Calculated properties

formula & space group & functional & result \\
\hline
Mn$_{2}$Co$_{3}$NiSi$_{2}$ & R3m, rhombohedral & DFT-r2SCAN & average volume per atom 11.1 Å3/atom \\
BaS3 & P21212 & r2SCAN+rVV10 & net magnetic moment μ 0.00 μB/atom \\
K$_{2}$TlVO$_{4}$ & I-42m, tetragonal & DFT-HSE06 & calculated band gap 3.90 eV \\
GaTe$_{2}$S$_{4}$Cl$_{3}$ & P-1, triclinic & r2SCAN+D4 & formation energy -0.52 eV per atom \\